Computed values

formula; system; method; calculated minimum direct band gap [eV]
Ge1 S1 Se1; 2D sheet, uniaxially strained in-plane by +1.2%, normal to a shortest lattice vector; r2SCAN meta-GGA; 1.010